Ag3Pd/Ag(111) under −1% strain at 150 °C by RPBE harmonic vibrations => ν(M–CO) of atop CO 402 cm^-1